Simulation summary

YSc3Pd8Sn4 (space group R-3m) / DFT (r2SCAN) / optical absorption per unit volume of a small spherical particle in water between 400 and 700 nm: 20 μm²/μm³ / optical absorption per unit volume of a small spherical particle in water between 700 and 1350 nm: 6.7 μm²/μm³
Pd8AuSi2 (space group Immm) / DFT (r2SCAN) / optical absorption per unit volume of a small spherical particle in water between 400 and 700 nm: 19 μm²/μm³ / optical absorption per unit volume of a small spherical particle in water between 700 and 1350 nm: 4.3 μm²/μm³
Al1 Ga1 Ge1 Mg1 (space group Pm, #6) / DFT (r2SCAN) / optical absorption per unit volume of a small spherical particle in water between 400 and 700 nm: 5.6 μm²/μm³ / optical absorption per unit volume of a small spherical particle in water between 700 and 1350 nm: 2.1 μm²/μm³
C2 Ti1 Zr2 (space group C2/m, #12) / DFT (r2SCAN) / optical absorption per unit volume of a small spherical particle in water between 400 and 700 nm: 15 μm²/μm³ / optical absorption per unit volume of a small spherical particle in water between 700 and 1350 nm: 7.5 μm²/μm³
Cr1 Mn6 P4 (space group P-6m2, #187) / DFT (r2SCAN) / optical absorption per unit volume of a small spherical particle in water between 400 and 700 nm: 14 μm²/μm³ / optical absorption per unit volume of a small spherical particle in water between 700 and 1350 nm: 4.8 μm²/μm³
Al1 Au1 C2 Mn4 (space group P-6m2, #187) / DFT (r2SCAN) / optical absorption per unit volume of a small spherical particle in water between 400 and 700 nm: 14 μm²/μm³ / optical absorption per unit volume of a small spherical particle in water between 700 and 1350 nm: 4.4 μm²/μm³
Zr2AuZn2 (space group C2/m) / DFT (r2SCAN) / optical absorption per unit volume of a small spherical particle in water between 400 and 700 nm: 17 μm²/μm³ / optical absorption per unit volume of a small spherical particle in water between 700 and 1350 nm: 5.2 μm²/μm³
Ni1 Rh1 Sc1 Si2 (space group I-4m2, #119) / DFT (r2SCAN) / optical absorption per unit volume of a small spherical particle in water between 400 and 700 nm: 20 μm²/μm³ / optical absorption per unit volume of a small spherical particle in water between 700 and 1350 nm: 5.1 μm²/μm³
Ru1 Sc3 (space group Immm, #71) / DFT (r2SCAN) / optical absorption per unit volume of a small spherical particle in water between 400 and 700 nm: 15 μm²/μm³ / optical absorption per unit volume of a small spherical particle in water between 700 and 1350 nm: 6.4 μm²/μm³
Ca3 Cu4 Ga4 (space group I-43m, #217) / DFT (r2SCAN) / optical absorption per unit volume of a small spherical particle in water between 400 and 700 nm: 20 μm²/μm³ / optical absorption per unit volume of a small spherical particle in water between 700 and 1350 nm: 5.2 μm²/μm³
HfPd6Au2 (space group P42/mnm) / DFT (r2SCAN) / optical absorption per unit volume of a small spherical particle in water between 400 and 700 nm: 14 μm²/μm³ / optical absorption per unit volume of a small spherical particle in water between 700 and 1350 nm: 5.6 μm²/μm³
nickel diphosphide (space group Pnnm, #58) / DFT (r2SCAN) / optical absorption per unit volume of a small spherical particle in water between 400 and 700 nm: 7.5 μm²/μm³ / optical absorption per unit volume of a small spherical particle in water between 700 and 1350 nm: 1.8 μm²/μm³
Ba2 La4 O2 Sb3 (space group I4/mmm, #139) / r2SCAN+rVV10 / optical absorption per unit volume of a small spherical particle in water between 400 and 700 nm: 11 μm²/μm³ / optical absorption per unit volume of a small spherical particle in water between 700 and 1350 nm: 11 μm²/μm³
Ir1 Pt1 Si2 Zn4 (space group P-6m2, #187) / DFT (r2SCAN) / optical absorption per unit volume of a small spherical particle in water between 400 and 700 nm: 11 μm²/μm³ / optical absorption per unit volume of a small spherical particle in water between 700 and 1350 nm: 6.1 μm²/μm³
Sr2IrN2 (space group I4/mmm) / DFT (r2SCAN) / optical absorption per unit volume of a small spherical particle in water between 400 and 700 nm: 9.2 μm²/μm³ / optical absorption per unit volume of a small spherical particle in water between 700 and 1350 nm: 6.7 μm²/μm³
Hf6 Rh5 Ru1 (space group Cmmm, #65) / DFT (r2SCAN) / optical absorption per unit volume of a small spherical particle in water between 400 and 700 nm: 19 μm²/μm³ / optical absorption per unit volume of a small spherical particle in water between 700 and 1350 nm: 7.0 μm²/μm³